DFT results

Compound, Case, Functional, Remark, Result
Si(111) surface with each topmost Si atom bonded to one H atom, "etch step (*Si)SiH(OH)2 + HF(g) → *SiH + SiHF(OH)2(g) (HF breaking the last Si-Si back bond), supercell cross-section 1.15 nm²", RPBE//r²SCAN+rVV10, not checked against measurements, adsorption energy of the pre-reaction complex (negative if exothermic) -0.21 eV; net energy change from isolated reactants to isolated products -1.55 eV; final-state energy relative to the separated reactants (products still adsorbed) -1.42 eV; E_des of the gaseous product -0.12 eV
amorphous SiO2 with 1.4 free OH per nm², "ligand transfer O* + Hacac → O-H* + acac*, which hands acac to a top Si atom (originally bonded to 4 O), 1.45 nm² cell", rev-vdW-DF2//r²SCAN+rVV10, "not checked against measurements; one patch of a glass that a learned potential made; the site is in a strained three-membered ring; the surface is metastable, as it has a lower form", "adsorption energy of the unreacted molecule (negative = exothermic) -1.48 eV; reaction energy from the separated reactants to the product -0.92 eV; reaction energy (from the separated reactants to the product, in the surface's lowest form found) -1.27 eV"